Calculated properties

Crystal & Space group & System & Method & Remark & Energy of substitution [eV] \\
\hline
SrNi₄O₈ & R3̄m & Si substituting for Ni (site 1 of 2), substituted fraction x = 1/8 & DFT-r2SCAN & - & -5.62 \\
CrB-type ScSi & Cmcm & Pb substituting for Sc, 1 in 14 & DFT-PBEsol & - & 3.45 \\
Ba₃Cr₂S₆ & R3̄c & La substituting for Ba, substituted fraction x = 1/12 & AM05 & not the ground state; doubtful: it includes the strain energy of another functional's geometry & -0.06 \\
HfNbCoSi₂ & C2/m & Ge substituting for Si (next to 3 Co, 4 Hf, 1 Nb and 1 Si), substituted fraction x = 1/12 & DFT-r2SCAN & - & 0.76 \\
Nb₂Cu₃Al & P6₃/mmc & Hf substituting for Nb, substituted fraction x = 1/12 & DFT-PBEsol & - & -0.39 \\
Sr₅PtAg₂ & P1̄ & Co substituting for Pt, substituted fraction x = 1/4 & DFT (LDA) & doubtful: it includes the strain energy of another functional's geometry & 3.39 \\
HfSn₃O₈ & Cm & Sb substituting for Sn (site 1 of 3), substituted fraction x = 1/9 & r2SCAN+D3(BJ) & - & 2.12 \\
SnGe₃S₂Te₂ & Pm & Pb substituting for Ge (next to 1 S), substituted fraction x = 1/12 & PET-OMAD-S (machine-learned potential) & - & -0.45 \\
Sc₂CrH₆ & Fm3̄m & vanadium substituting for Cr, substituted fraction x = 1/4 & MS0 & - & 0.90 \\
BaSr2Ga2Al3 & P63/mmc & Hg substituting for Ga, 1 in 8 & BEEF-vdW & doubtful: it includes the strain energy of another functional's geometry & 0.40 \\
InAl2As2Sb & Pm & Ti substituting for In (next to 3 As and 1 Sb), 1 in 4 & TPSS & doubtful: it includes the strain energy of another functional's geometry & 0.08 \\
pyrite-type GeN₂ & Pa3̄ & S substituting for Ge, substituted fraction x = 1/8 & DFT-r2SCAN & - & 4.75 \\